At the PBEsol level, B2 NiMn (Pm-3m) (uniaxial strain ∥ [111]: +3%) shows a lowest optical phonon at the zone centre (negative if imaginary) of 231.4 cm⁻¹.

According to r2SCAN, Mg₂LaTaO₆ (P2₁/c) has a lowest optical phonon at the zone centre (negative if imaginary) of -62.62 cm⁻¹, a mean electronic relative permittivity of 4.123 and a long-wavelength refractive index (mean over directions) of 2.031.

At the SevenNet-0 (machine-learned potential) level, ordered InGa₀.₅Al₀.₅Sb₀.₅As₂.₅ (Cm) (uniaxial strain ∥ [001]: +3%) shows a lowest optical phonon at the zone centre (negative if imaginary) of 32.10 cm⁻¹.

At the rVV10 level, SrO₄Br₂ (Ccce) shows a lowest optical phonon at the zone centre (negative if imaginary) of 69.87 cm⁻¹.

At the r2SCAN level, Ti7MnGe4 (C2/m) shows a lowest optical phonon at the zone centre (negative if imaginary) of 33.40 cm⁻¹.

According to r2SCAN+D3(BJ), ordered Hf₀.₅Zr₀.₅SeTe (C2/m) has a lowest optical phonon at the zone centre (negative if imaginary) of 60.17 cm⁻¹.

According to r2SCAN+D3(BJ), ordered KNa₀.₅Li₀.₅S₀.₅Se₀.₅ (Pmm2) has a lowest optical phonon at the zone centre (negative if imaginary) of 84.23 cm⁻¹, a mean electronic relative permittivity of 3.471 and a long-wavelength refractive index (mean over directions) of 1.863.

According to MACE-MPA-0 (machine-learned potential), base-centered orthorhombic (BCO) NiTi ((001)-plane biaxial strain: -1.5%) has a lowest optical phonon at the zone centre (negative if imaginary) of 135.5 cm⁻¹.

According to PBEsol, Ag₂SiSe₃ (C2/c) has a lowest optical phonon at the zone centre (negative if imaginary) of -47.14 cm⁻¹.

At the PBEsol level, In4PSb3 (R3m) (on the lattice of Ga4PSb3) shows a lowest optical phonon at the zone centre (negative if imaginary) of -29.46 cm⁻¹.

At the r2SCAN level, BaSr2ZrSn2O9 (P3m1) shows a lowest optical phonon at the zone centre (negative if imaginary) of -104.1 cm⁻¹.

At the PET-MAD-S 1.6 (machine-learned potential) level, LaSc₂InN₄ (P4/mmm) shows a lowest optical phonon at the zone centre (negative if imaginary) of -237.2 cm⁻¹.

According to r2SCAN, Ta₈Ga (I4/mmm) has a lowest optical phonon at the zone centre (negative if imaginary) of 69.63 cm⁻¹.

At the HISS level, BaSr3O4 (Pm-3m) (+2% biaxial strain in the (001) plane) shows a lowest optical phonon at the zone centre (negative if imaginary) of 81.36 cm⁻¹.

According to PET-OMat-S+D3(BJ) (machine-learned potential), LiCdTeI (R3m) has a lowest optical phonon at the zone centre (negative if imaginary) of 24.73 cm⁻¹, a mean lattice thermal conductivity at 300 K of 1.997 W/(m K), a lattice thermal conductivity across the c axis at 300 K of 2.296 W/(m K), a lattice thermal conductivity along the c axis at 300 K of 1.399 W/(m K) and a mean lattice thermal conductivity at 300 K with a single isotope of each element of 2.006 W/(m K).

According to EAM (force field), FePtNi10 (C2/m) (-0.8% uniaxial strain along [010]) has a lowest optical phonon at the zone centre (negative if imaginary) of 85.07 cm⁻¹.